PBEsol run on Ta2NbMo5 (I4/mmm), Sc incorporated on the Nb sublattice (ScNb), 1 in 4 finished: substitutional energy = 1.00 eV
HSE06 run on GaAl3PAs3 (Pmm2), Hg incorporated on the Ga sublattice (HgGa), 1 in 4 (remark: doubtful: it includes the strain energy of another functional's geometry) finished: substitutional energy = 2.19 eV